{"formula": "Fd-3m HfW2(111) on P63mc BeO(0001)A", "xc": "r2SCAN+rVV10 with HSE06 band edges", "remark": "this method failed a lab check: a barrier's change between two metals on one substrate", "electron Schottky barrier [eV]": 4.89, "hole Schottky barrier [eV]": 4.71}
{"formula": "trigonal SnS₂(0001)/β-Lu₂Si₂O₇(010) interface", "xc": "r2SCAN+rVV10", "W_sep [J/m2]": 0.43, "shortest distance across the interface [angstrom]": 2.80, "dipole potential step across the interface [eV]": 0.10}
{"formula": "trigonal CaMg₂Sb₂(0001) on a rhombohedral InSe(0001) substrate", "xc": "r2SCAN+rVV10 with HSE06 band edges", "ΔEv (CaMg₂Sb₂ relative to InSe) [eV]": 1.57, "ΔEc (CaMg₂Sb₂ relative to InSe) [eV]": 1.62}
{"formula": "crystalline MgTa/amorphous ZrO₂, with 2 interfacial O atoms per nm²", "xc": "r2SCAN with HSE06 band edges", "remark": "a learned potential made the glass; doubtful", "hole Schottky barrier [eV]": 4.417}
{"formula": "ScAs–N-terminated diamond(110) interface", "xc": "r2SCAN with HSE06 band edges", "remark": "this method failed its lab check", "electron Schottky barrier [eV]": 2.75, "hole Schottky barrier [eV]": 2.54}
{"formula": "NiAl–diamond(111) interface", "xc": "r2SCAN with HSE06 band edges", "remark": "this method failed its lab check", "electron Schottky barrier [eV]": 4.22, "hole Schottky barrier [eV]": 1.07}
{"formula": "B in place of Ge or Si at the interface of NiSi0.5Ge0.5(10-1) on Si0.5Ge0.5(111)", "case": "1.88×10¹⁴ per cm²", "xc": "r²SCAN", "remark": "an idealized interface; this method failed its lab check", "E(Si site, 1st atomic layer of NiSi₀.₅Ge₀.₅) − E(main interface site) [eV]": 0.20, "energy difference ΔE (Ge site in the bulk-like region of NiSi₀.₅Ge₀.₅ minus main interfacial site) [eV]": 0.90}
{"formula": "orthorhombic TiSi(110)/tetragonal TeO₂(100) interface", "xc": "r2SCAN+rVV10", "shortest distance across the interface [angstrom]": 1.68, "dipole potential step across the interface [eV]": 0.39}
{"formula": "Nb₃Sb–CdSe(000-1) interface", "xc": "r2SCAN with HSE06 band edges", "remark": "this method failed its lab check", "electron Schottky barrier [eV]": 0.07, "hole Schottky barrier [eV]": 1.35}
{"formula": "tetragonal HfO₂(001)/hexagonal Na₃As(0001) interface", "xc": "r2SCAN+rVV10", "W_sep [J/m2]": 0.67, "shortest distance across the interface [angstrom]": 2.26, "dipole potential step across the interface [eV]": 1.28}
{"formula": "ZrCu5 on Si(001)", "xc": "r²SCAN", "interface energy E_int [J/m2]": 0.42}
{"formula": "Sb in place of Ge or Si at the interface of Si0.5Ge0.5 on Si(110)", "case": "1.19×10¹⁴ per cm²", "xc": "r²SCAN", "remark": "the alloy is an ordered stand-in", "site energy w.r.t. the main interface site (substitutional, bulk-like Si) [eV]": -0.02, "E(Si site, 5th atomic layer of Si) − E(main interface site) [eV]": -0.01, "substitutional impurity energy in the third atomic plane of silicon, referenced to the principal interface site [eV]": 0.00, "substitutional impurity energy in the second atomic plane of silicon, referenced to the principal interface site [eV]": 0.01, "energy change on moving the impurity from the main interface site to a substitutional site in the first silicon atomic layer [eV]": 0.02, "E(Ge site, 1st atomic layer of Si₀.₅Ge₀.₅) − E(main interface site) [eV]": 0.00}
{"formula": "monoclinic TaS₃(10-1)/fergusonite PrNbO₄(22-1) stack", "xc": "r2SCAN+rVV10 with HSE06 band edges", "remark": "this method failed a lab check: a barrier's change between two metals on one substrate; 4f levels left out", "electron Schottky barrier [eV]": 2.35, "hole Schottky barrier [eV]": 2.89}
{"formula": "rhombohedral Sb(0001)/rhombohedral GeTe(11-20) interface", "xc": "r2SCAN+rVV10", "shortest distance across the interface [angstrom]": 3.25, "dipole potential step across the interface [eV]": -0.22}
{"formula": "a-SiO₂/mostly crystalline HfO₂ interface with a 50/50 Nb/Sc mixed-oxide layer at 10.9×10¹⁴ cations per cm²", "xc": "r²SCAN", "remark": "a learned potential made the glass; this method failed its lab check", "change in threshold voltage [V]": -0.199, "increase in stack thickness [angstrom]": 4.074, "energy per cation relative to the crystalline oxide [eV]": 0.109}
{"formula": "hexagonal C(0001)/cubic RbH(100) interface", "xc": "r2SCAN+rVV10", "shortest distance across the interface [angstrom]": 3.53, "dipole potential step across the interface [eV]": 0.90}
{"formula": "L12 HfIr₃(110)/tetragonal PbTiO₃(100) stack", "xc": "r2SCAN+rVV10 with HSE06 band edges", "remark": "this method failed a lab check: a barrier's change between two metals on one substrate", "electron Schottky barrier [eV]": 0.36, "hole Schottky barrier [eV]": 2.49}
{"formula": "hexagonal MoSe₂(0001)/trigonal Te(10-10) interface", "xc": "r2SCAN+rVV10", "W_sep [J/m2]": 0.29, "shortest distance across the interface [angstrom]": 3.43, "dipole potential step across the interface [eV]": 0.06}
{"formula": "amorphous P₀.₆Ti₀.₄O₂.₃–GaN interface", "xc": "r2SCAN with hybrid band edges", "remark": "a learned potential made the glass", "valence band offset (VBO, hole barrier) [eV]": 1.327}
{"formula": "Pt(111) on SnO(001) (litharge structure)", "xc": "r2SCAN+rVV10 with HSE06 band edges", "electron Schottky barrier [eV]": -0.01}
{"formula": "Ta5B6 on c-BN(001)", "xc": "r2SCAN with HSE06 band edges", "remark": "this method failed its lab check", "electron Schottky barrier [eV]": 3.09, "hole Schottky barrier [eV]": 2.69}
{"formula": "Nb₄N₅–BeTe(110) interface", "xc": "r2SCAN with HSE06 band edges", "remark": "this method failed its lab check", "electron Schottky barrier [eV]": 2.01, "hole Schottky barrier [eV]": 0.40}
{"formula": "orthorhombic Ni₃B(001)/monoclinic V₂O₅(001) stack", "xc": "r2SCAN+rVV10 with HSE06 band edges", "remark": "this method failed a lab check: a barrier's change between two metals on one substrate", "electron Schottky barrier [eV]": 0.32, "hole Schottky barrier [eV]": 2.51}
{"formula": "Sc₅Sn₃–InAlP₂(110) interface", "xc": "r²SCAN", "interface energy E_int [J/m2]": -0.76}